According to r2SCAN+rVV10, ZnS(10-12) surface in P6$_{2}$22 has a surface energy of 0.61 J/m2.